DFT results

According to HSE06, a near-interface Ge dangling-bond defect in SiO2/Ge(001) (three Ge neighbors) after substitution of N for the undercoordinated atom (1.0 Å deep in Ge, measured from interface 2) (remark: one site in one model; not checked against measurements) has a passivation reaction energy (negative if exothermic) exchanging atoms with N2 molecules and Ge (Fermi level at mid-gap of Ge) of 1.09 eV.
According to HSE06, a Ge dangling bond (backed by two Si and one Ge) with N in place of the Ge near the interface of SiO2 on relaxed Si0.5Ge0.5(001) (in the Si0.5Ge0.5, 0.5 Å away from interface 2) (remark: one site in one model; not checked against measurements) has a passivation reaction energy (negative if exothermic) exchanging atoms with N2 molecules and Ge (Fermi level at mid-gap of Si0.5Ge0.5) of -0.58 eV.